First-principles data

reactant complex of the gas-phase ligand exchange Hf(N(CH3)2)4 + SiH2Cl2 → Hf(N(CH3)2)3Cl + SiH2ClN(CH3)2, singlet
functional: ωB97X-D3(BJ)
d(Si–N) for the bond formed by the reaction: 1.80 angstrom
bond order (Mayer) of the Si–N bond formed on going from reactants to products: 0.89